We ran LAK on r2SCAN geometries on a Ga atom (bonded to 4 O; 3.47 Å from the defect) at an O vacancy (charge +2; the missing O was bonded to 2 In and 1 Ga; nearest metals Ga at 1.9 Å, In at 2.4 Å, In at 2.6 Å, Ga at 3.5 Å and Ga at 3.5 Å) in a-InGaZnO4 (cooling rate 270 K/ps) (remark: such values missed their lab check; a learned potential made the glass; the sign means little, as η is near 1) and found that its nuclear quadrupole coupling constant C_Q of ⁷¹Ga is 16.4 MHz.

When a Ga atom (bonded to 4 O; 3.79 Å from the defect) at an O vacancy (charge +2; the missing O was bonded to 3 Ga; nearest metals Ga at 2.2 Å, Ga at 2.3 Å, Ga at 2.7 Å, Ga at 3.3 Å and Ga at 3.8 Å) in Ga2O3 with an amorphous structure is calculated with DFT (r2SCAN) (remark: such values missed their lab check; a learned potential made the glass), the nuclear quadrupole coupling constant C_Q of ⁷¹Ga is 30.2 MHz and the EFG asymmetry parameter η is 0.85.

We ran LAK on r2SCAN geometries on a Ga atom (bonded to 4 O; 3.72 Å from the defect) at interstitial H (charge -1; as H on metal; nearest metals Zn at 1.7 Å, Zn at 1.7 Å, In at 2.5 Å, Ga at 3.0 Å and Zn at 3.2 Å) in amorphous In-Ga-Zn oxide (In:Ga:Zn = 2:1:1) (remark: such values missed their lab check; a learned potential made the glass; usually not the lowest form at this charge) and found that its nuclear quadrupole coupling constant C_Q of ⁷¹Ga is -13.4 MHz.

We ran DFT (r2SCAN) on a Ga atom (bonded to 5 O; to 6 O without the defect; 2.25 Å from the defect) at an O vacancy (charge 0; the missing O was bonded to 3 Ga; nearest metals Ga at 1.5 Å, Ga at 1.7 Å, Ga at 2.3 Å, Ga at 3.1 Å and Zn at 3.1 Å) in a-InGaZnO (In:Ga:Zn = 1:4:1) (remark: such values missed their lab check; a learned potential made the glass) and found that its nuclear quadrupole coupling constant C_Q of ⁷¹Ga is -25.8 MHz and its EFG asymmetry parameter η is 0.41.